compound; case; method; remark; result
gas-phase reaction ZrCp2(OiPr)2 → ZrCp2(OH)(OiPr) + propene; -; ωB97M-V//PBE0-D3(BJ); not checked against measurements; "reaction enthalpy at 298 K 73.7 kJ/mol; Gibbs energy of reaction at 298 K and 1 bar 16 kJ/mol; Gibbs energy of reaction at 500 K and 1 bar -25 kJ/mol; Gibbs energy of reaction at 700 K and 1 bar -68 kJ/mol"
B⁻ + CF₃ channel in DEA to B(CF₃) in the gas phase; -; CCSD(T)//ωB97X-D3(BJ); not checked against measurements; thermochemical threshold energy at 0 K 3.12 eV
zinc-blende gallium(III) antimonide; Asᵢ, with the pure elements as reservoirs; r2SCAN+rVV10 with HSE06 band edges; "an unsure finite-size correction; a lower state may be missing; not checked against measurements"; "formation energy with Fermi level in mid gap 2.78 eV; most stable charge with Fermi level in mid gap 1 e"
the gas-phase dissociative ionization e⁻ + NiCl2(OH2) → NiCl2⁺ + H2O + 2 e⁻; -; ωB97M-V//ωB97X-D3(BJ); "not checked against measurements; a ground state's spin is unsure; spin-contaminated"; thermochemical threshold energy at 0 K 12.15 eV